With LAK on r²SCAN geometries, we obtain for an O atom (bonded to 2 In and 1 Zn; 2.13 Å from the defect) at interstitial H (charge +1; as a hydroxyl; nearest metals Zn at 2.2 Å, Ga at 2.4 Å, In at 2.7 Å, Ga at 2.8 Å and In at 2.9 Å) in amorphous InGaZnO4 (remark: such values missed their lab check; a learned potential made the glass) a ¹⁷O quadrupolar coupling constant C_Q of 4.55 MHz.